First-principles data

Formula, Symmetry, Case, Method, γ_surf [J m-2]
Co4Ni(121) surface, I4/m, Co4Ni termination above Co4Ni, r2SCAN, 2.27